Simulation summary

[r2SCAN+rVV10] ferroelectric Pca2_1 HfO2(001) film sandwiched between Mo(110) electrodes under short-circuit conditions, 8 cation planes thick, bcc Mo strained to fit the film, abrupt single-domain model, polarization counted from cubic fluorite, with 1/2 N added for each outermost cation at its top interface, polarized toward the top interface, at the interface that the polarization points away from (remark: not checked against measurements): areal density of contacts between oxygen in the film and molybdenum in the electrode = 19.1 per nm², shortest distance from a film oxygen atom to an electrode molybdenum atom = 2.07 Å, mean contact distance d(O_film–Mo_electrode) = 2.19 Å, areal density of contacts between hafnium in the film and molybdenum in the electrode = 28.0 per nm², shortest distance from a film hafnium atom to an electrode molybdenum atom = 2.93 Å, mean contact distance d(Hf_film–Mo_electrode) = 3.42 Å